We ran PBE on ordered Zr0.25Ti0.75N [C2/m] (+2% biaxial strain in the (010) plane) and found that its longest center-to-vertex distance in the Ti coordination polyhedron is 2.314 angstrom and its out-of-plane strain normal to (010) is -1.239 %. When Pb7Sn [Pmm2] (at 2 GPa) is calculated with PET-MAD-S 1.6 (machine-learned potential), the volume is 38.4 Å³ per atom. Experiment gives ZrO2 (phase not stated) a bulk modulus of 212 GPa. When t-zirconia is calculated with PBE, the bulk elastic modulus is 165 GPa. We ran PBE on ordered PtNiGe0.5Si1.5 [P4mm] (-2% biaxial strain in the (001) plane) and found that its mean density of states in a window of roughly ±0.2 eV centred on E_F is 0.300 states/eV per atom, its E_strained − E_unstrained is 8.545 meV atom⁻¹ and its direction-averaged in-plane stress σ_ip (positive for tension) is -4.791 GPa.